Computed values

crystal & space group & system & method & remark & result \\
\hline
triiron aluminide (Fe3Al) & P63/mmc, #194 & (10-11) slab, 9.0 Å thick film & BLYP & doubtful: it includes the strain energy of another functional's geometry & surface energy 1.63 J m-2 \\
lithium niobate-type zinc metagermanate & - & Ga_Ge defect, substitution level 1/8 & hybrid DFT (HSE06) & doubtful: the run may have ended in a false, metastable or unconverged electronic or spin state & calculated largest Eg near the Fermi energy 3.688 eV \\
Ti4Pd & I4/mmm & (001) surface, 8.5 Å film & DFT (PBEsol) & - & calculated band-gap energy 0.00 eV \\
PdTe4Zr & P-3m1, #164 & Hf_Zr defect, substitution level 1/4 & r2SCAN+rVV10 & - & lattice parameter along the a axis 4.005 Å; c-axis length 12.15 Å; mean dopant–neighbour distance over the 6 closest atoms 2.888 Å; per-atom volume change ΔV/V0 0.120 % \\
Al7In6 & R-3m, #166 & - & r2SCAN+SOC & - & density of electronic states g(E) within roughly 0.4 eV on either side of the Fermi level 0.379 states/eV per atom \\
Mo3Se3Te5W & P1, #1 & - & r2SCAN+rVV10 & - & calculated largest Eg near the Fermi energy 0.828 eV; calculated energy gap between occupied and unoccupied states 0.828 eV \\
Co4P4TeSe3 & Pc & - & DFT (PBEsol) & - & direction-averaged hole mass mh (harmonic mean) 0.524 m0; G_VRH 106.5 GPa; modulus of elasticity (Hill average) 257.6 GPa; highest zone-center phonon frequency of the computed cell 451.6 cm-1; excess enthalpy over a mechanical mixture of Pbca CoPSe and Pbca CoPTe 20.55 meV atom⁻¹; νH 0.209 \\
TiV2Se6 & - & neutral Ti-on-V antisite in a sheet, 27-atom cell, from the pure elements & DFT (r2SCAN) & - & ΔEf -1.31 eV \\
(11-20) C4HfSiTi2 surface & P3m1, #156 & 8.4 Å thick film & hybrid DFT (HSE06) & - & mean distance to the closest neighbouring atom 1.941 Å; film thickness t from the outermost nuclear positions 7.053 Å; minimum interatomic distance 1.784 Å \\
Ag5NiPt3 & Imm2, #44 & - & EAM (force field) & - & G_VRH 47.46 GPa; modulus of elasticity (Hill average) 128.5 GPa; highest zone-center phonon frequency of the computed cell 188.9 cm-1; excess enthalpy over a mechanical mixture of I4/mmm Ni4Ag5 and I4/mmm Pt4Ag5 -6.723 meV atom⁻¹; νH 0.354; speed of sound (longitudinal, polycrystalline) 3.837 km/s \\
antifluorite rubidium(I) oxide & Fm-3m, #225 & - & HISS & - & calculated Eg^dir 3.957 eV \\
(0 1 0) Al2AsB2N3 surface & Cm, #8 & 6.6 Å thick film & HSE12s+SOC & doubtful: this k-mesh is coarse for a metal & E_vac − E_CBM 3.23 eV \\
NbTa & R-3m, #166 & - & hybrid DFT (HSE06) & - & E_f 0.06 eV atom⁻¹ \\
Cu2ZnSnS4 & I-42m & Ti substituting for Sn, 1 in 5 & hybrid DFT (HSE06) & - & ΔE_sub -2.45 eV \\
NbPtGe & Pnma & - & DFT (PBEsol) & - & average volume per atom 15.7 Å^3/atom \\
MgSe4V2 & C2/m, #12 & - & PET-OMat-S (machine-learned potential) & - & bulk modulus B0 52 GPa \\